Simulation summary

CAM-B3LYP gives ZnSiO3 in Amm2 (on the lattice of ZnGeO3) a computed electronic band gap of 7.71 eV.
Experimentally, Si0.5Ge0.5 (alloy, amorphous) has an optical gap of 1.45 eV (film, hydrogenated a-Si,Ge:H, about 50 at.% Ge, glow discharge, Tauc plot). HSE06 predicts that SiGe in P63mc (+1% biaxial strain in the (10-10) plane, other dimensions held) has a computed electronic band gap of 0.97 eV.